First-principles data

With r2SCAN on HSE06 geometries, we obtain for the Ca-H pair (Ca(Zr)–H(i)) in monoclinic ZrO2 (charge 0, spin 1/2, about C1 symmetry, nucleus: Zr with 7 O at 2.05 to 2.32 Å, 2.14 Å from the atom with the most spin) (remark: this charge is never the stable one; the isotropic part lacks core polarization; in a test radical the isotropic part was over 25% off the all-electron value) an axial ⁹¹Zr hyperfine coupling b (A∥ = a + 2b) of 0.40 MHz.